1. InGaZnO4 (amorphous, quench rate = 270 K/ps), In atom (neighbours O at 2.06, 2.07, 2.14, 2.14 and 2.20 Å; nearest metal Zn at 2.94 Å; 4.93 Å from the defect) at an O vacancy (charge +1; the missing O was bonded to 1 In and 3 Zn; nearest metals In at 1.8 Å, Zn at 2.2 Å, Zn at 2.4 Å, Zn at 2.5 Å and Ga at 3.5 Å): r2SCAN meta-GGA (remark: not checked against measurements; a learned potential made the glass; it may ionize in a larger cell; this method's Ga and In couplings were 30 to 70% too small in two measured radicals; the isotropic part lacks core polarization; this form is never the stable one in HSE06) isotropic ¹¹⁵In hyperfine coupling 105 MHz, principal ¹¹⁵In hyperfine value (smallest in size) 103 MHz, principal ¹¹⁵In hyperfine value (middle in size) 103 MHz, principal ¹¹⁵In hyperfine value (largest in size) 108 MHz